{"compound": "amorphous InGaZnO4", "system": "Zn atom (bonded to 4 O; to 5 O without the defect; 2.34 Å from the defect) at interstitial H (charge +1; as a hydroxyl; nearest metals Zn at 2.3 Å, Zn at 2.3 Å, Zn at 2.6 Å, Zn at 2.6 Å and In at 2.8 Å)", "method": "HSE06 on r2SCAN geometries", "remark": "such values missed their lab check; a learned potential made the glass", "nuclear quadrupole coupling constant C_Q of ⁶⁷Zn [MHz]": 19.7}